isolated Ti adatom on Ag(111) under 3% biaxial compressive strain / r²SCAN+rVV10 / d_TS(ad–Ag), shortest, lowest-barrier hop 2.68 angstrom / height h at the TS of the most favorable hop, above the top atom of the clean surface 2.12 angstrom / Bader charge at the transition state of the lowest-barrier hop 0.83 e / adatom local spin magnetic moment, magnitude, by Hirshfeld analysis at the saddle of the minimum-barrier hop 2.43 μ_B